Simulation summary

## cubic Ba1 Cs4 O12 U3 (space group Im-3m)
DFT-r2SCAN results
average volume per atom: 18.2 Å^3/atom

## rhombohedral Ac2 Ba1 O8 Th2 (space group R-3m)
DFT-r2SCAN results
density: 8.83 g/cm³
formation energy with respect to competing phases: 18 meV per atom
cohesive energy (E_coh): 7.09 eV atom⁻¹

## hexagonal F1 Li3 S1 (space group P6_3/mmc)
DFT-r2SCAN results
density: 1.74 g/cm³
formation energy with respect to competing phases: 86 meV per atom
cohesive energy (E_coh): 3.80 eV atom⁻¹

## monoclinic Cr2 O6 Po1 (space group C2/c)
r²SCAN+rVV10 results
maximum local magnetic moment: 1.60 μ_B
μ_0M_s: 0.00 T
lowest energy among non-FM spin configurations, referenced to FM: -17 meV per magnetic atom

## monoclinic Bi1 Na3 O4 (space group C2/c)
DFT-PBE results
density: 5.23 g/cm³
formation energy with respect to competing phases: 9 meV per atom
cohesive energy (E_coh): 3.64 eV atom⁻¹

## Ba4MnO5 (space group P-1)
r²SCAN+U results
magnetization M: 0.00 μB per atom

## Rb2Ca2O3(O2)5 (space group Pm)
DFT-r2SCAN results
magnetization M: 0.00 μB per atom

## Rb2SiAs2 (space group Ibam)
r²SCAN+rVV10 results
density: 3.66 g/cm³
formation energy with respect to competing phases: -94 meV per atom
cohesive energy (E_coh): 3.10 eV atom⁻¹

## IrTeCl (space group P213)
r²SCAN+D4 results
formation energy per atom: -0.11 eV atom⁻¹

## SrCdBiSb (space group Pnma)
DFT-r2SCAN results
density: 7.06 g/cm³
cohesive energy (E_coh): 2.58 eV atom⁻¹
density of states at the Fermi energy: 0.089 per eV per atom

## triclinic Cr2O4(OH)·H2O (space group P1)
DFT-r2SCAN results
density: 2.90 g/cm³
cohesive energy (E_coh): 4.41 eV atom⁻¹

## orthorhombic tricarbon disulfide (C3S2) (space group Cmce)
DFT-HSE06 results
calculated smallest valence-to-conduction band separation at the same k-point: 2.53 eV

## Ge3As2 (space group C2/m), temperature: 300
Boltzmann equation in PET-MAD (on a structure that the potential relaxed and DFT didn't) results
Λ at κ_cum/κ_L = 0.5 (MLP-based phonon BTE, 300 K): 88.3 nm

## rhombohedral Ag2 Al7 Gd3 (space group R-3m)
DFT-r2SCAN results
density: 6.19 g/cm³
formation energy with respect to competing phases: -30 meV per atom
cohesive energy (E_coh): 4.07 eV atom⁻¹
density of states at the Fermi energy: 0.34 per eV per atom

## Sr2MnTcO6 (space group I4/m)
DFT-r2SCAN results
maximum local magnetic moment: 2.33 μ_B
μ_0M_s: 0.01 T
absolute value of the spin polarization at E_F: 33 %
lowest energy among non-FM spin configurations, referenced to FM: -181 meV per magnetic atom

## orthorhombic B4 Rh1 U1 (space group Pbam)
DFT-r2SCAN results
density: 10.31 g/cm³
formation energy with respect to competing phases: 15 meV per atom
cohesive energy (E_coh): 6.49 eV atom⁻¹
density of states at the Fermi energy: 0.39 per eV per atom

## orthorhombic Ag1 K2 Se4 V1 (space group Fddd)
DFT-HSE06 results
calculated energy band gap: 1.97 eV

## monoclinic rhenium(IV) fluoride (ReF4) (space group P2/c)
r²SCAN+rVV10 results
maximum local magnetic moment: 1.28 μ_B
μ_0M_s: 0.00 T
lowest energy among non-FM spin configurations, referenced to FM: -7 meV per magnetic atom

## Sr3Ni2O6 (space group R-3c)
r²SCAN+U results
remark: the magnetic order is undecided
magnetization M: 0.00 μB per atom

## NaLi(BF4)2 (space group Ima2)
r²SCAN0 results
calculated energy band gap: 12.01 eV

## tetragonal Hf4 Ni1 Pt1 (space group P4/nbm)
DFT-PBE results
average volume per atom: 19.0 Å^3/atom

## orthorhombic F7 Rb3 Zr1 (space group Fmm2), spin-restricted
PBE0 results
average volume per atom: 20.0 Å^3/atom

## MnNb3O6 (space group Immm)
DFT-PBE results
density: 5.98 g/cm³
formation energy with respect to competing phases: 94 meV per atom
cohesive energy (E_coh): 6.55 eV atom⁻¹
density of states at the Fermi energy: 0.39 per eV per atom

## Ag5Cu3S4 (space group C2/m)
r²SCAN, on the structure from r²SCANh, of the electrons alone, at long wavelengths results
refractive index n (r2SCAN): 2.831
birefringence calculated with r²SCAN: 0.282